[DFT-HSE06] Cd1 Pb4 S1 Te4 (space group R3̄m, rhombohedral), +1.6% (0001) biaxial strain, out-of-plane dimension fixed: calculated Eg^dir = 1.102 eV, ΔE vs. the undeformed cell = 5.120 meV per atom, mean in-plane stress (negative in compression) = 1.574 GPa
[DFT-HSE06] Fr4 Na4 Se1 Te3 (space group I4mm, tetragonal), +1% strain applied along the [110] axis: calculated Eg^dir = 2.478 eV, ΔE vs. the undeformed cell = 0.252 meV per atom, longitudinal stress in uniaxial tension (+) or compression (−) = 0.220 GPa
[DFT-HSE06] InGa4P4Sb (space group R3m), +4.5% shear strain between [11-20] and [1-100]: calculated Eg^dir = 0.377 eV, ΔE vs. the undeformed cell = 7.211 meV per atom, shear stress component = 2.240 GPa
[optB88-vdW] Ge1 La2 Mo1 O8 (space group I4̄, tetragonal), +2.4% (001) biaxial strain, out-of-plane dimension fixed: calculated Eg^dir = 2.532 eV
[DFT-HSE06] Be4 O1 S3 (space group P4̄3m, cubic): calculated Eg^dir = 3.506 eV
[DD-r2SCANH+SOC] Mg1 O6 S2 (space group R3, rhombohedral): calculated Eg^dir = 10.05 eV
[GW (G₀W₀@HSE06)] rhombohedral perovskite potassium niobate, (112̄0) biaxial strain, ε = +1%: calculated Eg^dir = 5.235 eV
[GW (G₀W₀@r2SCAN)] O6 Sn2 Zr1 (space group P3̄1m, trigonal): calculated Eg^dir = 5.153 eV